1. trigonal Mg2Sn7Te10(0001) surface (P-3m1): r2SCAN meta-GGA work function 6.27 eV